## HfO$_2$ on InGaZnO$_4$ (both amorphous), Hf atom (bonded to 6 O at 2.01 to 2.16 Å; 4.0 Å from the defect's centre; 4.3 Å into the amorphous HfO2 from the interface) at interstitial O (charge -2; 5.8 Å into the amorphous HfO2 from the interface) in a stack
r2SCAN ΔSCF on HSE06 geometries results
remark: atoms' shifts narrowly missed their lab check; one small model of the interface; includes a wider rearrangement of the stack; atoms move off their sites; the frozen core made Hf's shifts 21% too large in test molecules
core-level Hf 4f binding-energy shift (relative to the same atom without the defect): -0.63 eV

## amorphous Hf0.5Zr0.5O2 on amorphous SiO2, Hf atom (bonded to 6 O at 1.97 to 2.51 Å; 2.6 Å from the defect's centre; 0.7 Å into the amorphous Hf0.5Zr0.5O2 from the interface) at an O vacancy (charge +2; 2.7 Å into the amorphous Hf0.5Zr0.5O2 from the interface) in a stack
PBEsol ΔSCF on HSE06 geometries results
remark: atoms' shifts narrowly missed their lab check; one small model of the interface; includes a wider rearrangement of the stack; atoms move off their sites; the frozen core made Hf's shifts 21% too large in test molecules
core-level Hf 4f binding-energy shift (relative to the mean line inside the amorphous Hf0.5Zr0.5O2 without the defect): 0.82 eV
initial-state part of the Hf 4f shift (relative to the mean line inside the amorphous Hf0.5Zr0.5O2 without the defect): 0.63 eV
final-state (screening) part of the Hf 4f shift (relative to the mean line inside the amorphous Hf0.5Zr0.5O2 without the defect): 0.19 eV

## Si(001)/nitrided SiO$_2$/HfO$_2$ stack, Hf atom (bonded to 6 O at 1.93 to 2.24 Å; 1.3 Å into the amorphous HfO2 from the SiO2/HfO2 interface nearest the channel's lower face) in a stack
r2SCAN ΔSCF on HSE06 geometries results
remark: atoms' shifts narrowly missed their lab check; one small model of the interface; a final state kept from drawing electrons into an empty level; the frozen core made Hf's shifts 21% too large in test molecules
core-level Hf 4f binding-energy shift (relative to the mean line inside the amorphous HfO2): 0.04 eV

## monoclinic HfO$_2$(001) sandwiched between TaN(001) electrodes, Hf atom (bonded to 5 O at 1.98 to 2.68 Å and 1 N at 2.10 Å; 2.6 Å from the defect's centre; 2.5 Å into the monoclinic HfO2(001) from the electrode's outer plane) at an O vacancy (1.9 Å into the monoclinic HfO2(001) from the electrode's outer plane) in a stack
LAK ΔSCF on r2SCAN geometries results
remark: atoms' shifts narrowly missed their lab check; one small model of the interface; the stack has a lower, rebuilt form; atoms move off their sites; without the defect, a final state screened by an electron from the metal, up to 1 eV under the poorly screened one; the frozen core made Hf's shifts 21% too large in test molecules
core-level Hf 4f binding-energy shift (relative to the same atom without the defect): -0.47 eV

## HfO$_2$ on InGa$_3$Zn$_2$O$_8$ (both amorphous), Hf atom (bonded to 6 O at 2.01 to 2.31 Å and 2 F at 2.24 to 2.52 Å; bonded to the added F; 0.2 Å into the amorphous HfO2 from the interface) at an O vacancy with added 2 F (charge 0; 1.4 Å into the amorphous HfO2 from the interface) in a stack
r2SCAN ΔSCF on HSE06 geometries results
remark: atoms' shifts narrowly missed their lab check; one small model of the interface; includes a wider rearrangement of the stack; the frozen core made Hf's shifts 21% too large in test molecules
core-level Hf 4f binding-energy shift (relative to the mean line inside the amorphous HfO2 without the defect): -0.16 eV

## HfO$_2$ on (001)-oriented Si, Hf atom (bonded to 6 O at 2.06 to 2.42 Å; 2.1 Å from the defect's centre; 6.8 Å into the amorphous HfO2 from the interface) at an O vacancy (charge 0; 5.3 Å into the amorphous HfO2 from the interface) in a stack
HSE06 ΔSCF results
remark: atoms' shifts narrowly missed their lab check; one small model of the interface; the frozen core made Hf's shifts 21% too large in test molecules
core-level Hf 4f binding-energy shift (relative to the same atom without the defect): -0.53 eV

## corundum (Al$_2$O$_3$), Si substituting for Al complexed with Hf substituting for Al (Si$_{\mathrm{Al}}$–Hf$_{\mathrm{Al}}$), charge -2, atom: Hf with 6 O at 1.98 to 2.24 Å, part of the defect
r2SCAN ΔSCF results
remark: such values missed their lab check, which had only other elements; the frozen core may make Hf's shifts 10 to 20% too large; less sure, as charge may have moved towards the hole
core-level Hf 4f binding-energy shift (relative to Hf on Al's site at charge +1): -3.01 eV
final-state (screening) part of the Hf 4f shift (relative to Hf on Al's site at charge +1): -0.39 eV

## monoclinic-phase (001) HfO$_2$ on top of a-SiO$_2$, Hf atom (bonded to 6 O at 2.06 to 2.23 Å; 1.9 Å from the defect's centre; 1.5 Å into the monoclinic HfO2 from the interface) at an O vacancy (charge +1; spin moment 1 μB; 0.7 Å into the monoclinic HfO2 from the interface) in a stack
PBEsol ΔSCF on HSE06 geometries results
remark: atoms' shifts narrowly missed their lab check; one small model of the interface; the mean of any spin-split line; the frozen core made Hf's shifts 21% too large in test molecules
core-level Hf 4f binding-energy shift (relative to the mean line inside the monoclinic HfO2 without the defect): 0.34 eV